{"compound": "β-ZrF4(100) with one added ZrF4 unit", "system": "reaction Zr* + 4 F* + 2 CH3CN(g) → ZrF4(CH3CN)2(g) at the added Zr atom (originally bonded to 6 F), 1.54 nm² cell", "method": "HSE06-D3(BJ)//r²SCAN+rVV10", "remark": "not checked against measurements", "ΔE_rxn per atom removed (overall reaction) [eV]": 0.45}